r²SCAN predicts that Y7ScO12 (space group No. 6) has a Sc–neighbour distance averaged over the 7 closest atoms of 2.316 angstrom and an Y–neighbour distance averaged over the 7 closest atoms of 2.361 angstrom.